Computed values

At the PBEsol level, chalcopyrite-type CuPN$_{2}$ (uniaxial strain ∥ [001]: -2.4%, transverse dimensions constant) shows an average electron effective mass of 0.41 mₑ.
At the MACE-MPA-0 (machine-learned potential) level, ordered Si$_{2.5}$Sn$_{1.5}$C (No. 8) (5 GPa) shows a mean atomic volume of 17.7 Å^3/atom.
According to rev-vdW-DF2, CuAgC8N6 (Cm) has a mean atomic volume of 14.6 Å^3/atom.
According to LDA, BaCuSO (No. 47) has an electronic density of states near the Fermi level (within about 0.2 eV) of 0.421 states/eV per atom and a ⟨v$_{F}$⟩ of 4.289 10⁵ m/s.